[PBEsol] In3GaP3Sb (Pm), neutral P vacancy (next to 4 In), 32-atom cell: mean outward shift of the defect site's first shell of neighbours = -0.153 Å, largest shift of a host atom = 0.879 Å
[PBEsol] beta-tin-type indium(III) antimonide (100) surface (#119), 14.5 Å film: mean distance to the nearest neighbour = 2.962 Å, distance between the film's outermost nuclei = 11.74 Å, shortest distance between two atoms = 2.947 Å
[PBE] yttrium niobate (YNbO4) (#13): formation energy = -3.15 eV per atom
[PBE] HfZrCN (#123), Ti_Hf center, 1 in 8: lattice constant a = 3.263 Å, lattice constant c = 4.599 Å, mean distance from the doped site to its 6 nearest neighbours = 2.301 Å, change in volume per atom = -0.820 %
[PBEsol] TiCrN2 (P4/mmm), (110) surface, 4.2 Å film: work function = 3.36 eV
[WC] Mo3WSi8 (010) surface (#71), 7.9 Å film: density of states within about 0.2 eV of the Fermi level = 0.476 states/eV per atom
[PBE+D3(BJ)] ScSbSeTe2 (#160): volume = 27.7 Å³ per atom
[PBE] Ge3Si3N8 (#6), C_N center (site 6 of 8), 1 in 16: net spin moment of the cell = 1 μB, largest spin moment on one atom = 0.226 μB
[vdW-DF-cx] Ti3Co2NiSi2Ge (Pm): density of states within about 0.4 eV of the Fermi level = 0.787 states/eV per atom
[PBE] HfTi3O8 (#71), Nb_Ti center (site 2 of 2), 16.7% Nb (remark: doubtful): net spin moment of the cell = 0.328 μB, largest spin moment on one atom = 0.110 μB
[PBE+D3(BJ)] Sn3Se5S (#146): lattice constant a = 6.591 Å, lattice constant c = 17.92 Å, density = 5.787 g/cm³, mean distance to the nearest neighbour = 2.667 Å, mean spacing of the layers = 5.973 Å
[LDA] MnFeB8 (#10) (remark: doubtful): density of states within about 0.2 eV of the Fermi level = 0.214 states/eV per atom, spin polarisation near the Fermi level = -6.84 %